Simulation summary

According to HSE06, a complex of a gallium monovacancy and nitrogen-site sulfur (V_Ga–S_N) in wurtzite GaN (charge 0, spin 1, about C1 symmetry, nucleus: Ga with 4 N at 1.93 to 1.95 Å, 1.93 Å from the atom with the most spin) (remark: the isotropic part lacks core polarization) has a Fermi contact term for ⁶⁹Ga of -52.4 MHz and a dipolar hyperfine coupling T(⁶⁹Ga) (A∥ = A_iso + 2T) of 0.53 MHz.